Simulation summary

Within r2SCAN+SOC, LaMg2Pd (Cmcm) (r2SCAN structure, axes a < c < b) is found to have a ballistic-limit conductance per cross-sectional area, current crossing the (111) plane of 0.400 ×10¹⁵ S/m².
Within ωB97M-V//ωB97X-D3(BJ), the gas-phase dissociation CHCl=CHCl⁺ → CHClCH + Cl⁺ (parent molecule: (Z)-1,2-dichloroethylene) (remark: not checked against measurements; the ion is twisted about the double bond) is found to have a dissociation energy at 0 K of 7.67 eV.
Within r2SCAN+rVV10, a cluster of 2 Ru atoms on a single layer of 1T-PtSe₂ (lowest flat-lying form) (remark: its magnetic state differs between methods) is found to have a closest Ru···Ru contact within the cluster of 3.10 Å, a d_min(Se_surf) of 2.32 Å, a cluster net charge from Bader analysis of 0.53 e, a Hirshfeld net spin population N↑ − N↓ of the cluster of 3.4 μB and an E_adh, frozen free-cluster reference (positive = bound) of 4.98 eV.
3C-SiC (F-43m) at a substitutional Ga doping level of 7.6×10²⁰/cm³ (1.56% of Si sites) (periodic array of neutral dopants, at the undoped r2SCAN lattice, no spin-orbit coupling) was studied in r²SCAN (remark: the same calculation in HSE06 missed its lab check), where its optical effective mass of the undoped host at the same hole concentration in the rigid-band approximation equals 0.688 m_e and its unscreened free-carrier plasma energy from rigid emptying of the undoped host's valence bands to the same hole concentration equals 1.23 eV.
A vacancy of Ge next to interstitial F in diamond-cubic Ge (Fd-3m) (at the measured lattice, charge +1) was studied in r²SCAN (remark: such values missed their lab check; one k-point can split like atoms by about 0.3 eV), where its Ge 2p binding energy shift relative to defect-free bulk in the initial-state approximation (single atom 3.9 Å from the defect centre) equals 0.28 eV, its Ge 2p ΔBE (initial state, defective minus perfect crystal, 2-atom average at 4.2 Å from the defect center) equals 0.16 eV and its Ge 2p ΔBE (initial state, defective minus perfect crystal, 2-atom average at 4.3 Å from the defect center) equals 0.10 eV.
A surface O atom (bonded to Si, and to W of the adsorbate; 0.1 Å above the adsorbate-free surface's top heavy atom) beside the adsorbed product of the step O-WF5* + BEt3 → O-WEtF4* + BEt2F (earlier: WF6 binds at O-H and loses F as HF) on low-cristobalite SiO₂ (101) facet terminated by single silanols at 4.9/nm² (coverage 0.61 per nm²) was studied in r2SCAN ΔSCF on r2SCAN+rVV10 geometries (remark: its lab check passed, but had no case like this; the product may have lower forms), where its binding energy Eb of the oxygen 1s level with respect to the vacuum level of the surface without adsorbates (calibrated to one measured line) equals 538.41 eV, its XPS chemical shift of O 1s from the substrate component equals 0.43 eV, its initial-state part of BE(O 1s) − BE(substrate O 1s) equals 1.24 eV and its O 1s final-state shift vs. the substrate line equals -0.81 eV.
the gas-phase reaction WCl₆ + N₂H₄ → W(NH₂NH)Cl₅ + HCl was studied in r2SCAN-D4//ωB97X-D3(BJ) (remark: the same calculation in ωB97M-V missed its lab check on activation energies), where its 298 K activation enthalpy for the singlet channel measured from the separated-reactant asymptote equals 34.0 kJ/mol.
The etch step (*Si)2(*SiH)SiF + HF(g) + NH3(g) → (*Si)(*SiH)SiF2 + *SiH + NH3(g) (HF breaking the Si-Si back bond, with NH3 as the proton's relay) on Si(100)-(2×1), with one H on each dimer atom (1.18 nm² cell) was studied in transition-state theory on HSE06-D3(BJ)//r2SCAN+rVV10 (remark: r2SCAN+rVV10 missed its lab check on barriers), where its log10 of the surface reaction rate constant in s⁻¹ at 25 °C, from the adsorbed state equals -2.4, its log10 of the surface reaction rate constant in s⁻¹ at 250 °C, from the adsorbed state equals 4.0 and its log10 of the surface reaction rate constant in s⁻¹ at 600 °C, from the adsorbed state equals 7.4.
Within PBEsol (partly with r2SCAN force constants) + T-matrix and Boltzmann transport, an iron atom occupying a gallium lattice site in alpha-gallia (R-3c) (neutral, 5 unpaired electrons, averaged over directions) (remark: the same calculation in r2SCAN missed its lab check; leaves out scattering by the defect's spin or reorientation) is found to have a κL at 300 K with 1 × 10¹⁷ defects/cm³ of 15.3 W m⁻¹ K⁻¹, a 300 K lattice thermal conductivity at a defect density of 1E18 cm-3 of 15.3 W m⁻¹ K⁻¹, a lattice thermal conductivity κl (300 K, 1e19 defects/cm³) of 15.2 W m⁻¹ K⁻¹, a lattice contribution to the thermal conductivity at 300 K with 1 × 10²⁰ defects per cm³ of 15.2 W m⁻¹ K⁻¹ and a phononic thermal conductivity at 300 K with 1 × 10²¹ defects per cubic centimetre of 14.5 W m⁻¹ K⁻¹.
the aqueous oxidation of the Si-H bond of Si(NH2)3-H (a cluster model of hydrogen-rich nitride or polysilazane) by H2O2 (3 further explicit waters, etchant at 1 mol/L, multistep oxidation) was studied in ωB97M-V/C-PCM//B3LYP-D4 (remark: this method missed its lab check; in ωB97M-V/SMD it lies below a neighboring minimum, so is no barrier from that side), where its ΔG‡ of TS4 measured from the separated reactants at 25 °C (step with 2 H transfers) equals 54.6 kJ/mol.
Within binary-encounter-Bethe (BEB) theory on Hartree-Fock orbitals with an ωB97M-V threshold, gaseous P(O)H (name: hydridooxophosphorus) (remark: not checked against measurements) is found to have a peak total electron-impact ionisation cross-section of 4.83 Å² and an incident electron energy at maximum ionization cross section of 78 eV.
Within transition-state theory on rev-vdW-DF2//r2SCAN+rVV10, the reaction [C4H8O]H* + Ru(EtCp)2 → [C4H8O]Ru(EtCp)* + EtCpH (Ru(EtCp)2 = bis(ethylcyclopentadienyl)ruthenium) at a full inhibitor layer of butanal (bound by butanal + H* → C4H9O*; 3.0 per nm²), less one molecule per cell, on hydroxylated (-111) surface of monoclinic ZrO₂, with 4.5 bridging OH groups per nm² (1.33 nm² cell, gas at 10 Pa) (remark: not checked against measurements; an unconfirmed saddle; the separated products may be too high; with estimated vibrations) is found to have a log10 of the net rate per site in s⁻¹ at 150 °C, ignoring competing reactions of -22.0, a log10 of the net rate per site in s⁻¹ at 250 °C, ignoring competing reactions of -18.2 and a log10 of the net rate per site in s⁻¹ at 350 °C, ignoring competing reactions of -15.5.